crystal; space group; method; result
SrZn4Se5; P213, no. 198; r2SCAN; "crystal density 5.12 g cm⁻³; energy relative to competing phases 78 meV atom⁻¹; E_coh per atom 3.11 eV/atom"
NiAuIn3; P3m1; r2SCAN+rVV10; "crystal density 10.22 g cm⁻³; energy relative to competing phases 87 meV atom⁻¹; E_coh per atom 3.51 eV/atom; D(E_F) 0.25 per eV per atom"
gallium monoxide; R-3, no. 148; r2SCAN; "crystal density 4.60 g cm⁻³; energy relative to competing phases 73 meV atom⁻¹; E_coh per atom 4.54 eV/atom"
bismuth cobaltite; P21/m, no. 11; r2SCAN+U; "crystal density 8.47 g cm⁻³; energy relative to competing phases 22 meV atom⁻¹"
K5In2SbTe4S4; P-42m, no. 111; r2SCAN+rVV10; "crystal density 3.90 g cm⁻³; E_coh per atom 3.12 eV/atom"
ordered CdIn0.5Ga0.5GeN3; P21, no. 4; r2SCAN; "crystal density 6.71 g cm⁻³; energy relative to competing phases 31 meV atom⁻¹; E_coh per atom 3.82 eV/atom"
CuAu6Al2; Fmmm, no. 69; r2SCAN; "crystal density 14.89 g cm⁻³; energy relative to competing phases 8 meV atom⁻¹; E_coh per atom 3.74 eV/atom; D(E_F) 0.26 per eV per atom"
Cs2Au; R-3m; r2SCAN+rVV10; "crystal density 3.97 g cm⁻³; E_coh per atom 1.96 eV/atom; D(E_F) 0.731 per eV per atom"
dicopper trioxide; R-3c, no. 167; r2SCAN+U; "crystal density 6.18 g cm⁻³; energy relative to competing phases 168 meV atom⁻¹"
Zn3BN3; P63/m; r2SCAN; "crystal density 4.86 g cm⁻³; E_coh per atom 3.94 eV/atom"
SrCaN; R-3m, no. 166; vdW-DF-cx; "crystal density 3.05 g cm⁻³; energy relative to competing phases 17 meV atom⁻¹; D(E_F) 0.31 per eV per atom"
K12BaY13BiS25; P1, no. 1; r2SCAN; "crystal density 3.36 g cm⁻³; energy relative to competing phases 21 meV atom⁻¹; E_coh per atom 4.86 eV/atom"